Simulation summary

Formula, Symmetry, Theory, Remark, Energy of formation [eV/atom]
Si₂C₃, #12, DFT-r2SCAN, -, 0.6
In5Sn, Cmmm, r2SCAN+SOC, doubtful: it includes the strain energy of another functional's geometry, 0.0
ordered Ga₀.₅Al₀.₅Sb, #115, r2SCAN+D3(BJ), doubtful: it includes the strain energy of another functional's geometry, -0.2
Ga₂B₂P₃Sb, #160, vdW-DF2, -, -0.1
SnPbSeTe, #31, DFT (LDA), -, -0.4
GaAl₂BP₄, #160, PET-OMat-S (machine-learned potential), -, -0.3
TiNiAl2, P4/mmm, mBEEF, -, -0.5
ordered SnS₁.₅Se₀.₅, #44, PET-OMAD-S (machine-learned potential), -, -0.4
TaAu2Cu, P4/mmm, DFT-PBEsol, -, -0.1
Sr₃Ag₂Sn₂P₄, #164, PET-OMat-S (machine-learned potential), -, -0.5
HfZrIn, #129, PET-OMat-S (machine-learned potential), -, -0.1
NbRhCo₃Ni, #160, DFT-PBEsol, -, -0.2